compound, system, method, remark, energetically favored charge state with the Fermi level at the top of the valence band of amorphous HfO2 [e], stable charge state at the CBM of amorphous HfO2 [e]
interstitial H atom in the vicinity of the a-HfO2/a-SiO2 interface, "2.3 Å into the amorphous SiO2 from interface 2, bonded to 1 O at charge +1, bonded to 1 Si at charge -1", HISS, one site in one model; shallow levels aren't counted; its depth differs with its charge, 1, -1
V_O defect in the interface region of a-HfO2 on a-Al2O3, "4.2 Å into the amorphous Al2O3 from interface 2, at a site bonded to 3 Al", DFT-r2SCAN, one site in one model; shallow levels aren't counted; a nearby site is lower; a lower state of another sort isn't counted; a lower structure may be missing, 2, 0.00